DFT results

In2Sb2SeTe5 (R3m) by SevenNet-0+D3(BJ) (machine-learned potential) => ΔE_f -0.26 eV atom⁻¹
In2AgF3 (P-3m1) by PBEsol => ΔE_f -1.29 eV atom⁻¹
ordered CaSn0.5Ge0.5F4 (P4mm, No. 99) by rVV10 => ΔE_f -3.11 eV atom⁻¹
ordered GeZr0.5Ti0.5O3 (Amm2, No. 38) by PBE => ΔE_f -2.28 eV atom⁻¹
Pt3NiGe2Si2 (Pm, No. 6) by MACE-MPA-0 (machine-learned potential) => ΔE_f -0.53 eV atom⁻¹
Ca2CrPO6 (Cmc2_1, No. 36) by PBE+U => ΔE_f -2.96 eV atom⁻¹
ordered W0.5Mo0.5SSe (P-6m2, No. 187) by LDA (remark: doubtful: it includes the strain energy of another functional's geometry) => ΔE_f -0.84 eV atom⁻¹
ZrTaC2 (Fd-3m, No. 227) by MS2 (remark: doubtful: it includes the strain energy of another functional's geometry) => ΔE_f -0.82 eV atom⁻¹